First-principles data

1. TaNb3Se2 (tantalum niobium selenide) [P4mm, No. 99], -1.5% biaxial strain in the (001) plane: r2SCAN+D3(BJ) average DOS within approximately ±0.2 eV of the Fermi level 0.626 states/eV per atom, strain energy 9.551 meV per atom, average of the two in-plane principal stresses (tension taken as positive) -5.333 GPa